At the binary-encounter-Bethe (BEB) theory on G0W0 levels//ωB97X-D3(BJ) level, gaseous Fe(CO)3(PH3) (name: tricarbonyl(phosphine)iron) (remark: not checked against measurements; a ground state's spin is unsure) shows an electron-impact ionization rate constant (Maxwellian EEDF, Te = 2 eV) of 8e-16 m³/s, an electron-impact ionization rate constant (Maxwellian EEDF, Te = 3 eV) of 4.5e-15 m³/s, an electron-impact ionization rate constant (Maxwellian EEDF, Te = 5 eV) of 2.4e-14 m³/s and an electron-impact ionization rate constant (Maxwellian EEDF, Te = 10 eV) of 1.2e-13 m³/s. According to binary-encounter-Bethe (BEB) theory on Hartree-Fock orbitals with an ωB97M-V threshold, gaseous Cr(CO)5(PF3) (name: pentacarbonyl(trifluorophosphine)chromium) (remark: not checked against measurements; its ionization threshold is unsure) has an electron-impact ionization rate constant (Maxwellian EEDF, Te = 2 eV) of 2.9e-16 m³/s, an electron-impact ionization rate constant (Maxwellian EEDF, Te = 3 eV) of 2.1e-15 m³/s, an electron-impact ionization rate constant (Maxwellian EEDF, Te = 5 eV) of 1.5e-14 m³/s and an electron-impact ionization rate constant (Maxwellian EEDF, Te = 10 eV) of 9.3e-14 m³/s. According to binary-encounter-Bethe (BEB) theory on G0W0 levels//ωB97X-D3(BJ), gaseous ZnMe(OtBu) (name: (tert-butoxo)(methyl)zinc) (remark: not checked against measurements) has an electron-impact ionization rate constant (Maxwellian EEDF, Te = 2 eV) of 3.8e-16 m³/s, an electron-impact ionization rate constant (Maxwellian EEDF, Te = 3 eV) of 3.3e-15 m³/s, an electron-impact ionization rate constant (Maxwellian EEDF, Te = 5 eV) of 2.3e-14 m³/s and an electron-impact ionization rate constant (Maxwellian EEDF, Te = 10 eV) of 1.3e-13 m³/s. At the binary-encounter-Bethe (BEB) theory on G0W0 levels//ωB97X-D3(BJ) level, gaseous Lu(OH) (name: hydroxolutetium) (remark: not checked against measurements) shows an electron-impact ionization rate constant (Maxwellian EEDF, Te = 2 eV) of 1.7e-15 m³/s, an electron-impact ionization rate constant (Maxwellian EEDF, Te = 3 eV) of 7e-15 m³/s, an electron-impact ionization rate constant (Maxwellian EEDF, Te = 5 eV) of 2.5e-14 m³/s and an electron-impact ionization rate constant (Maxwellian EEDF, Te = 10 eV) of 7.9e-14 m³/s. According to binary-encounter-Bethe (BEB) theory on G0W0 levels//ωB97X-D3(BJ), gaseous SnMe3(OPh) (name: trimethyl(phenoxo)tin) (remark: not checked against measurements) has an electron-impact ionization rate constant (Maxwellian EEDF, Te = 2 eV) of 1.1e-15 m³/s, an electron-impact ionization rate constant (Maxwellian EEDF, Te = 3 eV) of 7.4e-15 m³/s, an electron-impact ionization rate constant (Maxwellian EEDF, Te = 5 eV) of 4.4e-14 m³/s and an electron-impact ionization rate constant (Maxwellian EEDF, Te = 10 eV) of 2.1e-13 m³/s. At the binary-encounter-Bethe (BEB) theory on G0W0 levels//ωB97X-D3(BJ) level, gaseous Sc(SiH3)3 (name: tris(silyl)scandium) (remark: not checked against measurements) shows an electron-impact ionization rate constant (Maxwellian EEDF, Te = 2 eV) of 9.7e-16 m³/s, an electron-impact ionization rate constant (Maxwellian EEDF, Te = 3 eV) of 6.8e-15 m³/s, an electron-impact ionization rate constant (Maxwellian EEDF, Te = 5 eV) of 3.8e-14 m³/s and an electron-impact ionization rate constant (Maxwellian EEDF, Te = 10 eV) of 1.7e-13 m³/s. According to binary-encounter-Bethe (BEB) theory on G0W0 levels//ωB97X-D3(BJ), gaseous AlCl2(NHMe) (name: dichloro(methylamido)aluminium) (remark: not checked against measurements) has an electron-impact ionization rate constant (Maxwellian EEDF, Te = 2 eV) of 2.9e-16 m³/s, an electron-impact ionization rate constant (Maxwellian EEDF, Te = 3 eV) of 2.7e-15 m³/s, an electron-impact ionization rate constant (Maxwellian EEDF, Te = 5 eV) of 1.9e-14 m³/s and an electron-impact ionization rate constant (Maxwellian EEDF, Te = 10 eV) of 1e-13 m³/s. At the binary-encounter-Bethe (BEB) theory on G0W0 levels//ωB97X-D3(BJ) level, gaseous CHBr (name: bromomethylene) (remark: not checked against measurements; a ground state's spin is unsure) shows an electron-impact ionization rate constant (Maxwellian EEDF, Te = 2 eV) of 2.1e-16 m³/s, an electron-impact ionization rate constant (Maxwellian EEDF, Te = 3 eV) of 1.7e-15 m³/s, an electron-impact ionization rate constant (Maxwellian EEDF, Te = 5 eV) of 1e-14 m³/s and an electron-impact ionization rate constant (Maxwellian EEDF, Te = 10 eV) of 5.1e-14 m³/s.